With MACE-MPA-0 (machine-learned potential), we obtain for an Y$_2$Pt$_6$P(10$\bar{1}$1) slab (space group R$\bar{3}$m, no. 166) (14.0 Å thick film) a γ$_{surf}$ of 1.24 J m⁻².

With DFT-PBEsol, we obtain for the (010) surface of In3Al2PSb4 (space group Cm) (6.6 Å film) a γ$_{surf}$ of 0.53 J m⁻².